## clean Si(001)-(2×1) apart from the reaction site, reaction SH* → S* + H* (decomposition of an adsorbed fragment; the group's H moves to a surface Si atom that is two bonds from its site, and its S atom bonds to a surface Si atom that is two bonds from its site) at the two atoms of one dimer (Si-SH and Si-H), 2.36 nm² simulation cell
r2SCAN+rVV10 results
remark: its electronic state is in doubt
interatomic distance of the newly created H-Si bond in the reaction product: 1.49 Å
interatomic distance of the newly created S-Si bond in the reaction product: 2.25 Å